Simulation summary

The band of the bend of OH bonded to Si (mixed with the Si-O stretch of OH bonded to Si; motion of the slab's own bonds; the lower in wavenumber of 2 such; one mode per cell) at the reacting site before the step O-H* + SiMe3Cl → O-SiMe2Cl* + CH4 on a-SiO2 surface at a coverage of 4.1 OH/nm² (supercell cross-section 1.5 nm²) was studied in r2SCAN+rVV10 (remark: one small patch, and a learned potential made the glass; less sure, as it couples to atoms that were held), where its contrib. of named motion to band equals 62 %.